DFT results

r2SCAN+rVV10 run on C17H12ClN3O5 (space group P-1, #2) finished: electron mass (at 25° from [101]) = 15 m_e, electron mass (at 11° from [1−1−1]) = 27 m_e
r2SCAN+rVV10 run on DyTlPo2 (space group R-3m, #166) finished: electron mass (in the ab plane) = 0.36 m_e, electron mass (along c) = 3.4 m_e